At the PBEsol level, the neutral Cu vacancy (V(Cu)) in Cu3Sn in P63/mmc, #194 (24-atom cell, Sn-rich) shows an E_form of 0.45 eV.
At the r2SCAN level, Y substituting for Ta in a sheet of TaSe2 (25% Y) (remark: doubtful: the average over energy may be far from the value at the Fermi level itself, and can even change the other way) shows a DOS within ~0.4 eV of EF of 0.331 states/eV per atom.
At the PBE level, neutral antisite Ga on the Pt sublattice (Ga(Pt)) in Li4PtPdGa2 in R3m, #160 (32-atom cell) shows a DOS within ~0.4 eV of EF of 0.326 states/eV per atom.
According to LDA, AuCu3-type YIn3 in Pm-3m, #221 (remark: doubtful: it includes the strain energy of another functional's geometry) has a heat of formation of -0.49 eV per atom.
At the BLYP level, a (001) film of FeCoNi (about 12 Å thick (on the ordered crystal's own axes)) shows a DOS within ~0.2 eV of EF of 0.913 states/eV per atom, a spin polarisation near the Fermi level of -68.00 % and a maximum atom-resolved spin moment of 2.887 μB.
At the PBE level, Al6P4SbAs(010) surface in Cm, #8 (6.0 Å film) shows a computed band gap of 0.00 eV.
According to PBEsol, N incorporated on the O sublattice (N(O)) (next to 3 Mg and 2 Zn) in MgZnO2 in P-6m2, #187 (25% N) (remark: doubtful: the moment doesn't fit the electron count, so bands are partly filled on this k-mesh) has a total spin moment per cell of 0.885 μB and a maximum atom-resolved spin moment of 0.374 μB.
According to PBEsol, Al substituting for Mg in zinc-blende MgSe in F-43m (3.7% Al) (remark: doubtful: the moment doesn't fit the electron count, so bands are partly filled on this k-mesh) has a computed widest band gap in the vicinity of the Fermi level of 2.350 eV and a computed energy gap between occupied and unoccupied states of 0.000 eV. In experiments on undoped MgSe (zinc blende, F-43m), the band gap is 4.05 eV (300 K).
At the PBE level, Bi incorporated on the Pb sublattice (Bi(Pb)) in Pb2ZrTiO6 in P4mm, #99 (1 in 6) (remark: doubtful) shows a total spin moment per cell of 0.000 μB and a maximum atom-resolved spin moment of 0.000 μB.
According to rev-vdW-DF2, a sheet of SbGaSe2Te in Cm (1 layer) has a DOS within ~0.2 eV of EF of 0.148 states/eV per atom.
According to PBEsol, Nb3Al5 in Pmmm, #47 has a DOS within ~0.4 eV of EF of 0.519 states/eV per atom.
At the PBE level, AsTaO4 in Pnna shows a heat of formation of -2.11 eV per atom.
According to PBE, the (111) surface of antifluorite Li2S in Fm-3m (9.9 Å film) has an electron affinity (EA) of 1.11 eV.
At the PBE level, L12 AuTi3(111) surface (7.0 Å film) shows a DOS within ~0.2 eV of EF of 1.602 states/eV per atom.
According to PBEsol, AuCu I(110) surface (8.0 Å film) has a surface formation energy of 1.42 J/m2.
At the PBEsol level, ScInAlN3(11-20) surface in P3m1, #156 (6.2 Å film) shows a computed band gap of 0.33 eV.